Simulation summary

According to PBEsol, As in an interstitial position in c-BN (charge -1) (remark: from a small supercell, whose images affect the defect strongly) has an As–B distance to the 2 nearest B neighbors of 1.83 angstrom, a k_stretch(As–B) for the 2 nearest B atoms of 24.8 eV/Å², an interatomic distance r(As–B) to the 3rd closest B atom of 1.84 angstrom, an As–B bond-stretching force constant k (3rd closest B atom) of 22.8 eV/Å², a 4th shortest As–B interatomic distance of 1.86 angstrom and an As–B stretching force constant for the 4th nearest B atom of 22.0 eV/Å².